r2SCAN+U predicts that K₂FeGeO₄ (Pca2₁, #29) (remark: the magnetic order is undecided) has a maximum on-site magnetic moment of 3.32 μ_B, a saturation magnetization of 0.00 T and a FM stabilisation energy against the most favourable competing order of 0.0 meV per magnetic atom.